Computed values

compound	space group	system	theory	remark	result
InGaZnO4	#10	substitutional aluminum impurity at the gallium site adjacent to a native oxygen interstitial, with its cations ordered, in its lowest form at each charge	HSE06	not checked against measurements	lowest principal elastic dipole moment at charge +2 and E_F = E_v (positive sign: defect expands the lattice) 2.4 eV; middle principal elastic dipole moment at charge +2, Fermi level at VBM (sign convention: positive expands the crystal) 14.5 eV; most positive principal value of the elastic dipole tensor for charge state +2, Fermi level pinned at the VBM (positive for an expansive defect) 20.1 eV
2H-AlN	-	substitutional carbon impurity at the nitrogen site adjacent to interstitial hydrogen, in its lowest form at each charge	HSE06	the pair may not be bound; not checked against measurements	lowest principal elastic dipole moment at charge -2 and E_F = E_v (positive sign: defect expands the lattice) 1.9 eV; middle principal elastic dipole moment at charge -2, Fermi level at VBM (sign convention: positive expands the crystal) 17.3 eV; most positive principal value of the elastic dipole tensor for charge state -2, Fermi level pinned at the VBM (positive for an expansive defect) 17.7 eV